Simulation summary

We ran SCAN on CuSi in Immm (remark: doubtful: it includes the strain energy of another functional's geometry) and found that its formation energy from the elements is 0.07 eV/atom.